Calculated properties

rock-salt MgO, Pt in an interstitial position, lowest-energy state along the hop path; DFT (PBEsol) (remark: not checked against measurements); relaxation volume for q = +2, EF at the VBM 35.6 Å³; relaxation volume in charge state +2 with the Fermi level at the conduction band minimum 55.1 Å³
clean α-Al₂O₃(0001), F atom (bonded to C, and to Al of the surface) of intact adsorbed CH3F, adsorbate coverage of 0.73 per nm²; r²SCAN on r²SCAN+rVV10 geometries (remark: less sure, as electrons probably drifted into a level that the hole pulls down); Bader charge of F with the core hole (hole charge included) 0.01 e; Bader electron gain ΔN of the adsorbate in response to core ionization (overestimates the transferred charge) 0.13
wurtzite AlN (#186), complex formed by a Ge-on-Al substitution and a Ge-on-Al substitution, charge +1, spin 1/2, about Cs symmetry, nucleus: Al with 4 N at 1.88 to 1.90 Å, 3.16 Å from the atom with the most spin, mean of 2 alike; HSE06 hybrid DFT (remark: this charge is never the stable one; the isotropic part lacks core polarization); aluminum-27 A-tensor principal value closest to zero 12.6 MHz; intermediate-magnitude principal value of the ²⁷Al hyperfine tensor 12.9 MHz; aluminum-27 A-tensor principal value with the largest magnitude 15.2 MHz
[MoO(C₅H₇O₂)(OH)₂(H₂O)] dissolved in water, distorted octahedral, doublet, ligand bound by 2 carbonyl O; ligand, in any protonation state: acetylacetonate; B3LYP-D4/C-PCM with no outer waters; O–H bond length for the most positively charged H 0.970 angstrom; zero-point energy 435.1 kJ mol⁻¹; coordination number of Mo 6
gallium zinc oxide (amorphous, 2 Ga per 1 Zn), Zn atom (bonded to 4 O at 1.93 to 2.00 Å), melt-quench model no. 3, without defects; HSE06 on r²SCAN geometries (remark: such values missed their lab check; a learned potential made the glass); C_Q (e²qQ/h) of ⁶⁷Zn -12.1 MHz
gallium zinc oxide (amorphous, 1 Ga per 1 Zn), O atom (bonded to 1 Ga and 3 Zn; to 1 Ga and 2 Zn without the defect; 2.84 Å from the defect) at interstitial H (charge -1; as H on metal; nearest metals Zn at 1.6 Å, Ga at 2.1 Å, Ga at 2.4 Å, Zn at 3.0 Å and Zn at 3.1 Å); r2SCAN meta-GGA (remark: such values missed their lab check; a learned potential made the glass; usually not the lowest form at this charge); ¹⁷O QCC (C_Q) -2.67 MHz; EFG asymmetry parameter η 0.77
zincite (ZnO), P-on-O substitution, defect charge of -1; PBEsol (partly with r²SCAN force constants) + T-matrix (remark: not checked against measurements; the defect's scattering is probably a little low; a charged defect's resonance can depend on the cell's size; the change in the bonds probably reaches beyond the atoms calculated); lowest resonant phonon-scattering frequency, sharp or broad, from the scattering phase shifts 2.4 THz
monoclinic HfO₂, complex formed by an In-on-Hf substitution and a F-on-O substitution, charge -1, spin 1/2, on the O site with 3 Hf at a mean 2.08 Å, about C1 symmetry, nucleus: O with 2 Hf at 2.01 to 2.02 Å and 1 In at 2.29 Å, 2.29 Å from the atom with the most spin; r²SCAN on HSE06 geometries (remark: this charge is never the stable one); ¹⁷O quadrupole coupling constant 0.84 MHz; Voronoi spin population of the atom 0.038 electrons
diamond cubic Si, complex formed by F in an interstitial position and a substitutional As atom, overall spin moment 0 μB when the defect charge is +2, 1 μB when it is +1; HSE06 hybrid DFT (remark: one charge is never the lowest (negative U); the pair isn't bound at some charges; such energies were too low in their lab check); classical (Franck-Condon) emission energy for radiative electron capture at charge +2 0.32 eV; vertical optical transition energy for electron ionization at q = +1 0.69 eV; Eem for hole capture at q = +1 (vertical, if radiative) 0.45 eV; E_opt (vertical), hole photoionization to the valence band from charge +2 0.82 eV
ordered AlSb₀.₅As₀.₅ (#115), C in an interstitial position, ordered phase of the alloy; r²SCAN+rVV10 with HSE06 band edges (remark: a lower state may be missing); ZPL for capture of a valence-band hole (initial charge state -1) 0.99 eV; Franck-Condon shift dFC for capture of a hole by a center of charge -1 0.34 eV; average vibrational quantum for hole capture by a center of charge -1 32 meV; lower limit on the Huang–Rhys factor for hole capture by a center of charge -1 10.6; crossing-point barrier for nonradiative multiphonon hole capture by the center in charge state -1 0.31 eV; PL FWHM (300 K, hole capture, initial charge -1) 0.33 eV
zinc-blende InP (#216), complex formed by a Sn-on-In substitution and a P-on-In antisite, charge +1, atom: Sn with 4 P at 2.49 to 2.54 Å, part of the defect; r2SCAN meta-GGA; ground-state partial charge on tin from Bader analysis 0.99 e
gaseous Zr(NMe2)3(OSiH3)⁺, doublet, cation of: tris(dimethylamido)(siloxo)zirconium; ωB97X-D3(BJ); zero-point vibrational energy (ZPVE) 7.479 eV
Cl-precovered Ir(111) (7.8 Cl per nm²) with adsorbed HCOOH, periodic surface cell of 1.03 square nanometres; optB88-vdW//rev-vdW-DF2 (remark: the same calculation in rev-vdW-DF2 missed its lab check on clean surfaces; the search may have missed a lower arrangement of the layer; it binds differently on the clean surface); adsorption energy penalty vs. the clean surface (positive = weaker binding) 0.40 eV
TiB2 (P6/mmm), Cl trapped at a vacancy of Ti, Cl next to 6 B and 2 Ti; r2SCAN meta-GGA (remark: not checked against measurements); vacancy trapping energy of interstitial chlorine neglecting zero-point energy (positive when trapping is favorable) 6.76 eV; E_bind(Cl_i–vacancy) incl. ZPE (attraction positive) 6.80 eV
GeSe₂ (amorphous), reaction Ge-Se + H2O → Ge-OH + H-Se of one molecule with one Ge-Se bond, one representative site, d(Ge–Se) = 2.36 Å, ∠Ge–Se–Ge = 95°, attacked Ge bound to 4 Se, leaving Se to 2 Ge; PBE0-D3(BJ) on r²SCAN+rVV10 geometries (remark: not checked against measurements; a learned potential made the glass); initial-state energy (molecule next to the bond) referenced to the free gas and the bare glass -0.40 eV
rock-salt MgO with 2 Zr for Mg and 4 Li for Mg in 16 formula units, lowest arrangement found, stress-free, space group C2/m, pseudocubic axes a ≤ b ≤ c, single domain at 0 K and fixed strain; r²SCAN+rVV10 with PBEsol's Born charges and ε∞ (remark: not checked against measurements; r2SCAN+rVV10 misses the rise in permittivity seen in real (Be,Mg)O films); effective dielectric constant along the a axis over a ±1 MV/cm field range 13.4; ΔPa at E = 1 MV/cm 1.10 μC cm⁻²; stored energy density at 1 MV/cm along a 0.54 J/cm³
cubic SrTiO₃ (#221), C-on-O substitution; r2SCAN meta-GGA; net atomic charge of C from Bader analysis, defect charge state +6 2.26 e
bare Ru(0001), ordered monolayer of the thiol C6H5F9S (R-SH → RS* + ½ H2, R = 1H,1H,2H,2H-perfluorohexyl), 3.17 molecules per nm², 2 per cell; optB88-vdW on rev-vdW-DF2 geometries (remark: not checked against measurements; noisy by about 0.05 eV); φ (uncoated substrate) 5.32 eV
β-Ga2O3 (C2/m), S on O's site next to a vacancy of O, in the lowest form on its migration path; DD-r²SCAN (remark: a rival form or path lies close; not checked against measurements); P_min (q = 0), lowest principal value of the elastic dipole tensor Pij (P > 0 for expansion) 1.9 eV; P2 (q = 0), elastic dipole tensor eigenvalue with P1 ≤ P2 ≤ P3 (positive for expansion) 8.1 eV; maximum eigenvalue of the elastic dipole tensor Pij for q = 0 (positive = expansive) 15.8 eV
amorphous InGaZnO₄ with 6.9 OH/nm², band of the Ga-O stretch of OH bonded to Ga (2 modes per cell) at the reacting site after the step O-GaMe2* + H2O → O-GaMe(OH)* + CH4 (earlier: GaMe3 binds at O-H and loses Me as CH4), slab model with a cell area of 1.2 nm²; DFT (PBEsol) (remark: such values missed their lab check in r2SCAN+rVV10; one small patch, and a learned potential made the glass; the product may have lower forms); intensity-weighted band centre (harmonic) 602 cm-1
F-substituted 2H-MoSe₂ (P63/mmc, 6.25% of the Se sublattice, 2.0×10²¹ dopants/cm³), bulk layered crystal, periodic array of neutral dopants, at the undoped r2SCAN+rVV10 lattice, a competing form, site symmetry 3m; r²SCAN+rVV10 (remark: not checked against measurements); energy relative to the preferred form with site symmetry m 0.14 eV; average F nearest-neighbor distance 2.279 angstrom; F offset from the regular lattice position 0.40 angstrom; mag. moment/dopant 1 μ_B
indium gallium oxide (amorphous, 3 In per 1 Ga), O atom (neighbours In at 2.06 Å (which has 6 O), In at 2.11 Å (6 O), In at 2.20 Å (6 O), In at 2.27 Å (5 O)), no defects, quench #5, broadening = 1 eV, energy calibrated to expt. ZnO peak; LAK with a full core hole on r²SCAN geometries (remark: not checked against measurements; a learned potential made the glass); peak absorption cross section at the oxygen K edge (1st peak out of 2) 1.08 Mb; oxygen K-edge photoabsorption cross section at peak 2 of 2 0.81 Mb
hexagonal GaN, complex formed by Be in an interstitial position and a B-on-Ga substitution, charge 0, C1 but nearly Cs symmetry, local vibrational mode: the 8th highest of 13, mostly of atoms other than the defect's B and Be, in a phonon gap; r2SCAN meta-GGA (remark: its lab check passed, but had no case like this); harmonic vibrational frequency 498 cm-1
gas-phase ligand exchange between SiBr₄ and AlI₃ to form SiBr₃I and AlBrI₂; r²SCAN-D4//ωB97X-D3(BJ) (remark: not checked against measurements); enthalpy of reaction at 298 K 1.6 kJ mol⁻¹
Cl-passivated Ge(111) slab, one Cl per top Ge atom, with 9.6 Cl per square nanometre adsorbed on it, removal of one surface atom as GeCl2(g), in-plane supercell area: 1.25 nm2; r²SCAN+rVV10 (remark: not checked against measurements; a rebuilt layer, which a real surface needn't reach; an upper bound); lowest-energy removal cost among the sites examined, any ligands taken off the surface 2.01 eV
indium zinc oxide (amorphous, 5 In per 1 Zn), O atom (bonded to 2 In and 2 Zn at 2.03 to 2.25 Å) (the higher in coupling of 2 such), melt-quench model no. 5, without defects; HSE06 on r²SCAN geometries (remark: such values missed their lab check; a learned potential made the glass); ¹⁷O QCC (C_Q) 3.65 MHz
3C-SiC (#216), Mn-on-Si substitution, 3C polytype, charge -1, spin 2, about Cs symmetry, nucleus: Si with 4 C at 1.86 to 1.90 Å, 3.07 Å from the atom with the most spin, mean of 4 alike, the lower in isotropic coupling's size of 2 such; PBEsol on HSE06 geometries (remark: the isotropic part lacks core polarization); A_iso(²⁹Si) -7.06 MHz; ²⁹Si dipolar hyperfine coupling T (A∥ = a_iso + 2T) -0.51 MHz
polar orthorhombic (Pca21) HfO2 with Lu on 6.25% of the cation sites and compensating vacancies on 1.56% of the O sites, (001) film at +2% biaxial strain, one quasi-random Hf30Lu2O63 cell, single domain, axis 1 the long one and 3 along the polarization as counted from fluorite; DFT-LDA (remark: not checked against measurements); piezoelectric stress coefficient e33 -1.86 C m⁻²; piezoelectric stress coefficient e31 -1.98 C m⁻²; piezoelectric stress coefficient e32 -1.46 C m⁻²; piezoelectric stress coefficient e15 -0.38 C m⁻²; piezoelectric stress coefficient e24 0.52 C m⁻²
Br/Al(110) at a coverage of 1.1 atoms/nm², recoil ejection of Br from the surface, one trajectory with 3.392 eV imparted along the outward normal to the topmost atom, Br, held to the surface by 1 Br-Al bond, 0.90 nm² surface cell at 0 K; r²SCAN molecular dynamics; ΔPE at 21.43 fs 0.67 eV; ΔPE at 40.32 fs 1.23 eV; ΔPE at 67.59 fs 1.80 eV; ΔPE at 121.31 fs 2.32 eV; ΔPE at 156.3 fs 2.34 eV; ΔPE at 210.84 fs 2.74 eV
beta-Si₃N₄, complex formed by a Ti-on-Si substitution and a Mg-on-Si substitution, ground-state structure at each charge state q; HSE06 hybrid DFT (remark: not checked against measurements); ΔE^f (q = 0, hydrostatic, ΔV/V0 = -1.5%) 316 meV; ΔE^f (q = 0, hydrostatic, ΔV/V0 = +1.5%) -323 meV; change in defect formation energy at -2% biaxial strain in the (001) plane for charge state 0 885 meV; change in defect formation energy at +2% biaxial strain in the (001) plane for charge state 0 -1070 meV; strain-induced shift in formation energy for the lowest-energy defect orientation, uniaxial stress along [100], -1% strain, q = 0 77 meV; strain-induced shift in formation energy for the lowest-energy defect orientation, uniaxial stress along [100], +1% strain, q = 0 -248 meV
substrate-free Hf₀.₅Zr₀.₅O₂ film 6 cation layers thick, cut parallel to the (100) plane of the antipolar Pbca crystal, Miller indices referred to a 10.0 × 5.2 × 5.1 Å cell, alternating Hf and Zr planes, 2 O adsorbed as peroxide per 27 Å² cell on each surface; r²SCAN+rVV10 (remark: not checked against measurements); cation interlayer relaxation Δd_1,2 vs. bulk (counted from the surface inward, top and bottom averaged) 1.8 %; cation interlayer relaxation Δd_2,3 vs. bulk (counted from the surface inward, top and bottom averaged) 0.0 %; cation interlayer relaxation Δd_3,4 vs. bulk (counted from the surface inward, top and bottom averaged) 0.3 %
the aqueous equilibrium [WO3(OH)]⁻ + C3H6O3 ⇌ [WO2(C3H4O3)(OH)(H2O)]⁻, ligand, in any protonation state: L-lactate; ωB97M-V/C-PCM//B3LYP-D4 with no outer waters (remark: not checked against measurements, and ωB97M-V/SMD's mean absolute error on binding constants is 9.3 log units); base-10 logarithm of the equilibrium constant at 25 °C 7.7